Simulation summary

When BaCrF₄ in #140 is calculated with DFT (PBE), the magnetic moment per atom is 0.00 Bohr magnetons per atom. We ran HSEsol on CaCl₄Ge₂ in #12 and found that its calculated minimum direct band gap is 1.46 eV, its volumetric mass density is 3.11 g/cc and its formation energy with respect to competing phases is 300 meV per atom. We ran DFT (r2SCAN) on Cd₅S₄Se₄Zn₃ in #81 and found that its volumetric mass density is 5.06 g/cc, its formation energy with respect to competing phases is 32 meV per atom and its cohesive energy (E_coh) is 2.80 eV atom⁻¹. We ran DFT (r2SCAN) on N₉U₁₁ in #12 (no spin) and found that its volumetric mass density is 15.31 g/cc, its cohesive energy (E_coh) is 6.34 eV atom⁻¹ and its total DOS at the Fermi energy is 2.716 per eV per atom. When Ag₄BaPbS₄ in #164 is calculated with hybrid DFT (HSE06), the calculated minimum direct band gap is 1.36 eV, the volumetric mass density is 6.44 g/cc and the formation energy with respect to competing phases is 26 meV per atom. We ran HSEsol on CsBr in Cmcm and found that its calculated minimum direct band gap is 5.47 eV and its volumetric mass density is 4.22 g/cc. As measured, CsBr (CsCl type, Pm-3m) has a band gap of 7.3 eV (mostly low-temperature values). As measured, CsBr (cubic, Pm-3m) has a density of 4.472 g/cm³ (single crystal, 300 K). When Lu3C4 in P4/mmm is calculated with DFT (r2SCAN), the volumetric mass density is 10.01 g/cc, the formation energy with respect to competing phases is 38 meV per atom, the cohesive energy (E_coh) is 6.68 eV atom⁻¹ and the total DOS at the Fermi energy is 0.25 per eV per atom. When NiFeF6 in P21/c (transition: Néel) is calculated with r2SCAN+U fit to orders, the Curie-Weiss temperature from energy mapping is -288 K. When EuHf₂O₆Rb in #162 is calculated with DFT (r2SCAN), the ΔHf is -3.19 eV atom⁻¹. We ran DFT (r2SCAN) on half-Heusler CoGeNb and found that its volumetric mass density is 8.18 g/cc and its cohesive energy (E_coh) is 5.52 eV atom⁻¹. We ran DFT (r2SCAN) on B₆Ir₈Lu₃ in #69 and found that its volumetric mass density is 15.63 g/cc, its formation energy with respect to competing phases is -34 meV per atom, its cohesive energy (E_coh) is 7.08 eV atom⁻¹ and its total DOS at the Fermi energy is 0.18 per eV per atom. When Be₄KN₄Y in #140 is calculated with r2SCAN+rVV10, the cell volume per atom is 11.7 Å3/atom. When BaCaH₅Ir in #99 is calculated with DFT (r2SCAN), the ΔHf is -0.67 eV atom⁻¹. When F₄TlV in #11 is calculated with r2SCAN+U, the cell volume per atom is 16.0 Å3/atom. We ran r2SCAN+rVV10 on chromium sulfide chloride in #156 and found that its ΔHf is -1.28 eV atom⁻¹. We ran r2SCAN+D4 on AsGeTe in #160 and found that its cell volume per atom is 25.9 Å3/atom.